Calculated properties

According to optB88-vdW, the ordered Hf₀.₅Ti₀.₅Si₂ (110) surface [F222, #22] (8.4 Å film) has an E_vac − EF of 4.0 eV.
At the r2SCAN level, a Sn substitutional on Ge (Sn_Ge) in 312 MAX phase Ti₃C₂Ge (1 in 8) shows a DOS within ~0.4 eV of EF of 0.300 states/eV per atom.